Simulation summary

Calculations on the monoclinic In₂RbCsO₂ (0 1 0) surface (Cm, No. 8) (7.1 Å thick film) with PBEsol (remark: doubtful: the cells may differ in a second way, such as a distortion that only some of them made, so their differences needn't come from the stated change) yield a surface energy σ of 0.25 J/m2.
Calculations on the tetragonal Ga₃Ni₂Ru (1 1 0) surface (P4/mmm, No. 123) (8.5 Å thick film) with HSE06 yield a work function Φ of 4.81 eV.